PBEsol + Boltzmann transport run on Cu-terminated θ-CuAl2(100) with a flat, clean surface, primitive surface cell (remark: the same calculation in r2SCAN missed its lab check on pure metals) finished: complement of the specularity parameter, 1 - p (0 for specular scattering) = 0.422, dρ/d(1/t) per surface in the thick-film limit, averaged over transport directions = 5.96 μΩ cm nm, resistivity increase due to surface scattering times film thickness, per surface, for thick films carrying current along [001] = 5.30 μΩ cm nm, resistivity increase due to surface scattering times film thickness, per surface, for thick films carrying current along [010] = 6.63 μΩ cm nm, surface diffuseness 1 − p of the unrelaxed structure (0 = fully specular) = 0.368, thickness-normalised excess resistivity Δρ·d for one surface of a thick film, 100% diffuse scattering = 14.14 μΩ cm nm
ωB97M-V//ωB97X-D3(BJ) run on gas-phase dissociation Zr(SiMe3)Cl3⁻ → Zr(SiMe3)Cl2⁻ + Cl (remark: not checked against measurements) finished: ΔE_diss(0 K) = 5.26 eV
rev-vdW-DF2 run on Si(100)-(2×1), with one H on each dimer atom, band of the bend of SiH bonded to three Si (4 modes per cell) at the reacting site after the step Si-H* + RuCp2 → Si-Ru(C5H5)* + CpH, 1.2 nm² cell (remark: not checked against measurements; the product may have lower forms) finished: IR band intensity per simulation cell (electric field along the surface normal) = 0.2 km/mol
rev-vdW-DF2 run on Ti(cyclo[CCHCHCHCH])(N(CH3)2)3 adsorbed on N/Ti-terminated TiN(100) finished: d(Ti_ads–N_surf), shortest = 2.36 Å, shortest Ti(adsorbate)–Ti(surface) bond length = 2.88 Å, d(N_ads–Ti_surf), shortest = 2.23 Å, d(C_ads–Ti_surf), shortest = 2.31 Å, maximum Ti-N bond length within the adsorbate = 2.13 Å, maximum C-N bond length within the adsorbate = 1.47 Å
r²SCAN run on amorphous Ga-Zn oxide (Ga:Zn = 2:1), O atom (bonded to 1 Ga and 2 Zn; 3.88 Å from the defect) at interstitial H (charge -1; as a hydroxyl; nearest metals Zn at 2.6 Å, Zn at 2.6 Å, Zn at 2.6 Å, Zn at 2.7 Å and Zn at 2.7 Å) (remark: such values missed their lab check; a learned potential made the glass; metals trap two of the electrons, and in HSE06 such forms are almost never as stable as charge +1; includes a lasting rearrangement of the glass) finished: oxygen-17 quadrupolar coupling C_Q = 5.42 MHz, ηQ = 0.09
HSE06 on r2SCAN+rVV10 geometries run on 2D heterojunction of monolayer PtSe₂ and polar α-In₂Se₃-structured monolayer Ga₂S₃, 1×1 on 1×1 supercell, polar layer strained to match, polarization pointing away from PtSe₂, which sits on the sixfold-coordinated side (remark: not checked against measurements) finished: valence band edge Ev at the zone centre relative to the vacuum above the top surface = -6.110 eV, projected weight of the highest-energy valence band state on layer 1 from the bottom = 0.00 %, projected weight of the highest-energy valence band state on layer 2 from the bottom = 100 %, Γ-point CB edge position vs. top vacuum level = -5.153 eV, contribution of layer 1 from the bottom to the conduction band minimum = 97 %, contribution of layer 2 from the bottom to the conduction band minimum = 3 %
r2SCAN+rVV10 run on monoclinic (P21/c) ZrO2 with Y on 12.5% of the cation sites, Ce on 6.25% of the cation sites and compensating vacancies on 3.12% of the O sites, stress-free, one quasi-random Zr26Y4Ce2O62 cell finished: one third of the trace of the static dielectric tensor at fixed strain = 20.3, lowest eigenvalue of the clamped static dielectric tensor = 18.2, intermediate principal static dielectric constant at constant strain = 20.2, largest principal static relative permittivity ε^S = 22.4
LAK ΔSCF on r2SCAN geometries run on amorphous InGaZnO4, Ga atom (neighbours O at 1.86, 1.88, 1.95, 2.01 and 2.02 Å; nearest metal Zn at 2.79 Å; 2.38 Å from the defect) at an O vacancy (charge +2; the missing O was bonded to 1 In, 2 Ga and 1 Zn; nearest metals In at 2.3 Å, Zn at 2.3 Å, Ga at 2.4 Å, Ga at 2.7 Å and Ga at 2.9 Å) (remark: not checked against measurements; a learned potential made the glass; includes a lasting rearrangement of the glass; without the cell's charged background, about 0.2 eV higher per unit of positive charge) finished: Ga 2p chemical shift in binding energy, referenced to the average of all Ga sites in the defect-free film = -0.10 eV
DD-r2SCAN run on 4H-silicon carbide, tungsten in an interstitial position (Wᵢ), lowest formation energy configuration for each q (remark: not checked against measurements) finished: (0/+) CTL above the VBM = 2.09 eV, pressure coefficient of the energy separation from the VBM up to the (+1/0) level = -2 meV/GPa, pressure coefficient of the energy separation from the (+1/0) level up to the CBM = 5 meV/GPa
PBEsol on HSE06 geometries run on low quartz (silicon dioxide), silicon-site gold (Au_Si), charge 0, spin 1/2, about C1 symmetry, nucleus: Au with 4 O at 1.88 to 1.92 Å, part of the defect, 1.88 Å from the atom with the most spin finished: integrated spin magnetization in the atom's Voronoi volume = 0.262 electrons
DFT-LDA run on monoclinic ZrO₂ of space group P21/c doped with La (6.25% of cation sites) and Ce (3.12% of cation sites), compensated by vacancies on 1.56% of O sites, cell and ions relaxed to zero stress, single Zr₂₉La₂CeO₆₃ SQS cell finished: one third of the trace of the static dielectric tensor at fixed strain = 20.8, lowest eigenvalue of the clamped static dielectric tensor = 17.5, intermediate principal static dielectric constant at constant strain = 21.8, largest principal static relative permittivity ε^S = 23.2
optB88-vdW//rev-vdW-DF2 run on NH(a) + O(a) → OH(a) + N(a) on Mo(321) (remark: the same calculation in rev-vdW-DF2 missed its lab check) finished: ΔE‡ from the separately adsorbed reactants = 0.91 eV
B2GP-PLYP-D3(BJ)//ωB97X-D3(BJ) run on CF₃⁺ formation from gas-phase CF₄ (e⁻ + CF₄ → CF₃⁺ + F + 2e⁻) (remark: this method's mean absolute error is over its lab check's limit) finished: thermochemical onset at 0 K = 14.50 eV
r²SCAN run on trinickel silicide (Ni₃Si) in Pm3̄m, F at a vacancy trap on the Si sublattice, F coordination: 12 Ni, incl. E_f(V_Si) vs. elemental Si, F source: F₂ gas (remark: not checked against measurements; it has a very soft mode at the vacancy, so its vibrations are rough) finished: dissolution energy including zero-point vibrational energy = 2.48 eV
rev-vdW-DF2 run on Al(C2H5)Cp adsorbed on Al/Ir-terminated IrAl(110) finished: d(Al_ads–Ir_surf), shortest = 2.54 Å, shortest Al(adsorbate)–Al(surface) bond length = 2.57 Å, d(C_ads–Ir_surf), shortest = 2.22 Å, d(C_ads–Al_surf), shortest = 2.27 Å, maximum Al-C bond length within the adsorbate = 2.22 Å, d_max(C-C) within the adsorbate = 1.53 Å
r2SCAN-D4//ωB97X-D3(BJ) run on gas-phase ion-pair formation e⁻ + HfF3(NMe2) → HfF3⁺ + NMe2⁻ + e⁻ (remark: not checked against measurements) finished: thermochemical onset at 0 K = 11.55 eV
BEEF-vdW on rescaled rev-vdW-DF2 geometries run on Si-terminated C54-TiSi₂(111) slab with one Ir-for-Si substitution in its top atomic layer, a < b < c setting (remark: the same calculation in rev-vdW-DF2 missed its lab check on pure metals; the clean surface is partly reconstructed) finished: ΔE_sub (Ir from Ir(s), Si to Si(s)) = 0.60 eV, energy of the impurity at this site relative to the same kind of site 4.4 Å deep (negative means more stable here) = 0.02 eV
PBEsol ΔSCF on r2SCAN geometries run on B1 magnesia, hydrogen in an interstitial position (Hᵢ), charge +1, atom: Mg with 1 H at 1.93 Å and 6 O at 1.97 to 2.29 Å, 1.9 Å from the defect (remark: such values missed their lab check, which had only other elements; the frozen core may make Mg's shifts 10 to 20% too large) finished: Mg 2p binding energy shift with respect to the pristine bulk = 0.65 eV
rev-vdW-DF2 run on PF₃ on Ir(111) with 5.0 preadsorbed P atoms per nm², lateral cell area: 1.61 nm² (remark: the surface itself rearranges; the layer rearranges into a higher form than its reference, and a lower one may exist) finished: net Bader charge of the adsorbate = 0.12 e, adsorbate-induced work function change = 0.01 eV, largest harmonic frequency of the adsorbed species = 839 1/cm
scalar-relativistic LDA run on an isolated pair of neutral Al and I atoms, lowest electronic state found, head-on collision, by centre-of-mass energy (remark: not checked against measurements) finished: distance of closest approach at 1000 eV = 0.547 Å, distance of closest approach at 3000 eV = 0.3676 Å
r²SCAN run on one Co atom dissolved in the fluorosilicate dielectric (SiOF) with 7% F, for q = +2, averaged over cells with only the lowest-energy site of each counted (remark: the glass is a bond-switching model) finished: net Bader charge of Co = 1.45 e, total magnetisation = 3 Bohr magnetons
LC-ωPBE-D3(BJ)/SMD//B3LYP-D4 run on Si nitride Si-N scission by H₃PO₄ (Si(NH₂)₃-NHSiF₃ cluster, aqueous phase), explicit solvation by 3 further H2O, 1 mol dm⁻³ etchant, by an associative mechanism (remark: this method missed its lab check) finished: free energy of adduct intermediate IM3 with respect to the isolated reactants at 25 °C = -14.6 kJ mol⁻¹, relative Gibbs energy of TS4 (Si-N bond breaking, 25 °C, separated reactants set to zero) = -8.5 kJ mol⁻¹, Gibbs free energy change from the separated reactants to the product complex at 25 °C = -60.9 kJ mol⁻¹
r²SCAN run on Cd-substituted InP (F-43m, 3.12% Cd occupancy on the In site, 6.1×10²⁰ cm⁻³), periodic doping, neutral charge state, lattice vectors held at pristine r2SCAN+rVV10 values, SOC off (remark: the same calculation in HSE06 missed its lab check) finished: rigid-band blue shift of the absorption edge of the undoped host at the same hole density = 0.324 eV, rigid-band optical mass of the undoped host at the same hole density = 0.512 m_e, unscreened free-carrier plasma energy from rigid emptying of the undoped host's valence bands to the same hole concentration = 1.28 eV
RPBE-D3//r2SCAN+rVV10 run on adsorption structure of CF₃COOH on bare, non-hydroxylated α-Al₂O₃(0001), molecular adsorbate, areal density 0.73 nm⁻² (remark: not checked against measurements; at best metastable, as a reacted form is lower in r2SCAN+rVV10; a bond of the surface opens) finished: adsorption energy (negative if bound) = -0.81 eV